At the MACE-MPA-0 (machine-learned potential) level, Mg₄GeHfO₈ [P3m1, #156] shows a formation energy per atom of -2.68 eV/atom.